First-principles data

Formula & Case & Theory & Remark & Energy of the transition state less that on the clean surface, both relative to the gas [eV] \\
\hline
the reaction CH3CH2I* → CH3CHI* + H* on Rh(111) precovered with 3.0 CH2CHCH2 per nm² & 1.01 nm² cell & RPBE//rev-vdW-DF2 & the barrier may be too high, as the path starts above the reactants' lowest state; the clean surface's value is doubtful & 1.43 \\
reaction Si3H8* → SiH3SiH2* + SiH3* on Si-terminated PtSi(011) (axes b < a < c) precovered with 6.3 Cl per nm² & lateral cell area: 1.58 nm² & rev-vdW-DF2 & this method missed its lab check on clean surfaces' barriers; the clean surface was searched harder than the layer & 1.36 \\